First-principles data

MoPd4Pt5 (P4/mmm) | r2SCAN meta-GGA | N(EF) with SOC: 1.25 per eV per atom
Sr2NiIrAl4 (Amm2) | r2SCAN meta-GGA | N(EF) with SOC: 0.48 per eV per atom
BaIn2GaSn (Imm2) | r2SCAN meta-GGA | N(EF) with SOC: 0.26 per eV per atom
AuSnTe4 (P2/m) | r2SCAN+rVV10 | N(EF) with SOC: 0.39 per eV per atom
Sr2Pt4Bi3Sb (P-4m2) | r2SCAN+rVV10 | N(EF) with SOC: 0.51 per eV per atom
Ca2Ir2Zn3Al (Cm) | r2SCAN meta-GGA | N(EF) with SOC: 0.46 per eV per atom | cohesive energy per atom with spin-orbit coupling (SOC): 3.59 eV/atom
VNiPt14 (P4/mmm) | r2SCAN meta-GGA | N(EF) with SOC: 1.19 per eV per atom | cohesive energy per atom with spin-orbit coupling (SOC): 5.24 eV/atom
La8Zn2Sn (C2/m) | r2SCAN meta-GGA | N(EF) with SOC: 0.94 per eV per atom
TaW2Mo3 (P4/mmm) | r2SCAN meta-GGA | N(EF) with SOC: 0.43 per eV per atom
Ti10Ge3Sb3 (P-62m) | r2SCAN meta-GGA | N(EF) with SOC: 0.69 per eV per atom
MnPt3Sb8 (R-3) | r2SCAN meta-GGA | N(EF) with SOC: 0.16 per eV per atom
AmIrIn (P-62m) | r2SCAN meta-GGA | N(EF) with SOC: 1.05 per eV per atom
Y2IrGa (P21/m) | r2SCAN meta-GGA | N(EF) with SOC: 0.81 per eV per atom
LaMg2PtSn (I4mm) | r2SCAN meta-GGA | N(EF) with SOC: 0.45 per eV per atom
Sc3Zr3TaN8 (R-3m) | r2SCAN meta-GGA | N(EF) with SOC: 0.15 per eV per atom | cohesive energy per atom with spin-orbit coupling (SOC): 6.87 eV/atom
Tl2PbV3F12 (C2/m) | r2SCAN+U | N(EF) with SOC: 0.18 per eV per atom
Zr4AuInC2 (P-6m2) | r2SCAN meta-GGA | N(EF) with SOC: 0.55 per eV per atom
Mg2Au3Zn4 (C2/m) | r2SCAN meta-GGA | N(EF) with SOC: 0.20 per eV per atom
La2Au2As3 (C2/m) | r2SCAN meta-GGA | N(EF) with SOC: 0.02 per eV per atom
LaPdSb3 (Pbcm) | r2SCAN+rVV10 | N(EF) with SOC: 0.24 per eV per atom
Tb2Ni2Sn (Immm) | r2SCAN meta-GGA | N(EF) with SOC: 0.63 per eV per atom
Ca2PtAg (P21/m) | r2SCAN meta-GGA | N(EF) with SOC: 0.36 per eV per atom
Pd3Sn2Ge (P21/m) | r2SCAN meta-GGA | N(EF) with SOC: 0.32 per eV per atom
La2PdAu3Ge4 (P-4m2) | r2SCAN meta-GGA | N(EF) with SOC: 0.44 per eV per atom
YMgSn2 (I-42m) | r2SCAN meta-GGA | N(EF) with SOC: 0.19 per eV per atom
AuInCrTe3 (Cmcm) | r2SCAN+rVV10 | N(EF) with SOC: 0.36 per eV per atom
Zr2PtZn (P4/mmm) | r2SCAN meta-GGA | N(EF) with SOC: 0.76 per eV per atom | cohesive energy per atom with spin-orbit coupling (SOC): 5.10 eV/atom
PdAu8 (I4/mmm) | r2SCAN meta-GGA | N(EF) with SOC: 0.29 per eV per atom
Sn5AsP4 (Immm) | r2SCAN meta-GGA | N(EF) with SOC: 0.31 per eV per atom
PbTe3 (Im-3m) | r2SCAN+rVV10 | N(EF) with SOC: 0.43 per eV per atom
Pt2RhSi (C2/m) | r2SCAN meta-GGA | N(EF) with SOC: 0.68 per eV per atom | cohesive energy per atom with spin-orbit coupling (SOC): 5.59 eV/atom
TaNb9 (P4/mmm) | r2SCAN meta-GGA | N(EF) with SOC: 1.39 per eV per atom | cohesive energy per atom with spin-orbit coupling (SOC): 6.47 eV/atom